## ZrTi2N3(001) surface (#71), 18.6 Å film
DFT (LDA) results
vacuum work function: 3.74 eV